According to HSE06 on r²SCAN geometries, In-doped wurtzite CdSe (P6₃mc) with 6.25% of the Cd sites replaced by In (1.1×10²¹ cm⁻³) (non-SOC calculation, ordered array of charge-neutral dopants, undoped r2SCAN+rVV10 cell parameters) (remark: not checked against measurements) has a mean energy of the In s level in the conduction band (above the valence band edge) of 2.85 eV, a bottom of the In s level in the conduction band (above the valence band edge) of 2.85 eV, a top of the In s level in the conduction band (above the valence band edge) of 2.85 eV, a filling of the In s level in the conduction band of 0.0 % and a share on In of the In s level in the conduction band of 37 %.